Calculated properties

## thermal ALD MoSi2 from MoI4 + SiH2I2 (in that order) on Mo/Si-terminated tetragonal MoSi2(110), doses: 10 Pa for 2 s then 100 Pa for 10 s, with 5 s purges
a mean-field microkinetic model on optB88-vdW//rev-vdW-DF2 (worse than guessing on published processes) results
remark: this model missed its lab check; growth from the precursor alone may be false; some by-products' volatility is assumed; no growth of MoSi2; that may be false, as this functional puts deposition too far uphill
net Mo atom uptake per ALD cycle at 100 °C: 0.00 atoms/nm²
net Si atom uptake per ALD cycle at 100 °C: 0.00 atoms/nm²
net Mo atom uptake per ALD cycle at 200 °C: 0.00 atoms/nm²
net Si atom uptake per ALD cycle at 200 °C: 0.00 atoms/nm²